First-principles data

HSE06 predicts that an Al atom occupying a Hf lattice site adjacent to a F atom occupying an O lattice site in monoclinic hafnia (charge +1, spin 1/2, on the O site with 3 Hf at a mean 2.08 Å, about C1 symmetry, nucleus: O with 3 Hf at 2.05 to 2.15 Å, 2.67 Å from the atom with the most spin) (remark: a lower, rearranged state exists; the sign means little, as η is near 1) has a ¹⁷O NQCC of 0.61 MHz and an asymmetry parameter η of 0.96.
r²SCAN on HSE06 geometries gives a C atom occupying an O lattice site adjacent to interstitial Cu in α-quartz silicon dioxide (charge 0, spin 1/2, about C1 symmetry, nucleus: O with 2 Si at 1.61 Å, 3.36 Å from the atom with the most spin) a ¹⁷O NQCC of -5.30 MHz and a spin-up minus spin-down electron count in the atom's Voronoi cell of 0.010 electrons.
PBEsol on HSE06 geometries gives a Zn-on-Ga antisite in InGaZnO4 (IGZO) (space group P2/m) (Ga and Zn ordered in rows, charge 0, spin 1/2, about Cs symmetry, nucleus: O with 1 Zn at 2.00 Å and 3 In at 2.16 to 2.17 Å, 2.89 Å from the atom with the most spin, mean of 2 alike) (remark: the sign means little, as η is near 1) a ¹⁷O NQCC of -0.81 MHz.
r²SCAN on HSE06 geometries predicts that a Si atom occupying an Al lattice site adjacent to an O vacancy in sapphire (aluminum oxide) (charge 0, spin 1/2, about C1 symmetry, nucleus: O with 1 Si at 1.81 Å and 3 Al at 1.88 to 1.98 Å, 1.81 Å from the atom with the most spin) (remark: this charge is never the stable one) has a ¹⁷O NQCC of -2.72 MHz and a spin-up minus spin-down electron count in the atom's Voronoi cell of 0.034 electrons.
r²SCAN on HSE06 geometries gives a Cu atom occupying a Ti lattice site in anatase titania (space group I4_1/amd) (charge +1, spin 2, about Cs symmetry, nucleus: O with 1 Cu at 1.97 Å and 2 Ti at 2.09 to 2.28 Å, 1.97 Å from the atom with the most spin) (remark: a lower, rearranged state exists) a ¹⁷O NQCC of -12.6 MHz and a spin-up minus spin-down electron count in the atom's Voronoi cell of 0.968 electrons.
r²SCAN on HSE06 geometries predicts that an O self-interstitial in HfZrO4 (HZO) (space group Pc) (polar orthorhombic phase, Hf and Zr in alternate (001) planes, charge -1, spin 1/2, about C1 symmetry, nucleus: O with 1 Zr at 2.05 Å and 2 Hf at 2.05 to 2.19 Å, 2.37 Å from the atom with the most spin) (remark: this charge is never the stable one) has a ¹⁷O NQCC of 1.01 MHz and a spin-up minus spin-down electron count in the atom's Voronoi cell of 0.020 electrons.
r²SCAN on HSE06 geometries predicts that interstitial N in beta-gallium(III) oxide (charge +2, spin 1/2, about C1 symmetry, nucleus: O with 1 N at 1.35 Å and 2 Ga at 2.00 to 2.21 Å, 1.35 Å from the atom with the most spin) has a ¹⁷O NQCC of -11.9 MHz and a spin-up minus spin-down electron count in the atom's Voronoi cell of 0.141 electrons.
r²SCAN on HSE06 geometries gives interstitial Zr in monoclinic ZrO2 (space group P21/c) (charge +1, spin 1/2, about C1 symmetry, nucleus: O with 4 Zr at 2.14 to 2.24 Å, 2.16 Å from the atom with the most spin) a ¹⁷O NQCC of 1.12 MHz and a spin-up minus spin-down electron count in the atom's Voronoi cell of 0.044 electrons.